AlGaInAs3 (P6_3mc)
functional: DFT-r2SCAN
electron effective mass: 0.06 m0

SnPb3O6 (R-3), uniaxially strained by +2% along [11-20]
functional: RS-DDH
theoretical electronic band gap: 1.8 eV